Simulation summary

[r2SCAN with semicore states] amorphous InGaZnO₄, Ga atom (bonded to 4 O at 1.83 to 1.89 Å), defect-free, quenched sample 5 (remark: such values missed their lab check; a learned potential made the glass; the sign means little, as η is near 1): ⁷¹Ga quadrupolar coupling constant C_Q = -17.0 MHz